1. ordered Mg0.75Cd0.25Te in P-43m, substitutional P on the Cd site (P_Cd), chemically ordered alloy: DD-RSH-CAM distance from the P atom to its nearest neighbour, Te (charge 0) 2.68 Å, displacement of the P atom from the lattice site (charge 0) 0.58 Å, distance from the P atom to its nearest neighbour, Mg (charge -1) 2.48 Å, displacement of the P atom from the lattice site (charge -1) 2.77 Å, distance from the P atom to its nearest neighbour, Mg (charge -2) 2.47 Å, displacement of the P atom from the lattice site (charge -2) 2.59 Å